| Crystal | Symmetry | Case | Method | Remark | Result |
|---|---|---|---|---|---|
| Nb2Pb | I4/mmm, no. 139 | - | RPA@r2SCAN | - | formation energy 0.04 eV/atom |
| Pb4S7Sn3 | Imm2, no. 44 | - | PET-OMat-S (machine-learned potential) | - | lowest optical phonon at the zone centre (negative if imaginary) -80.97 cm⁻¹ |
| S4TiV | P-3m1, no. 164 | - | r2SCAN+D3(BJ)-ATM | - | density of states within about 0.2 eV of the Fermi level 0.223 states/eV per atom; spin polarisation near the Fermi level 69.53 %; largest spin moment on one atom 1.092 μB; orbital moment of the most magnetic element -0.013 μB |
| nickel pyrovanadate | C2/c, no. 15 | - | HSE12s | not the ground state | theoretical band gap 4.03 eV |
| NbS6Sn2 | C2/m, no. 12 | uniaxially strained by +3% along [001], zero transverse strain | r2SCAN+rVV10 | - | density of states within about 0.2 eV of the Fermi level 0.197 states/eV per atom |
| O4VW | I41md, no. 109 | -1.5% uniaxial strain parallel to [100] | TASK | - | density of states within about 0.4 eV of the Fermi level 0.347 states/eV per atom |
| GeMn2W | P4/mmm, no. 123 | - | DFT (PBEsol) | - | reflectance at 589 nm 63.03 %; refractive index at 193 nm 1.585; extinction coefficient at 193 nm 2.850 |
| Fe4GaTi3 | P4/mmm, no. 123 | - | DFT (r2SCAN) | - | formation energy -0.18 eV/atom |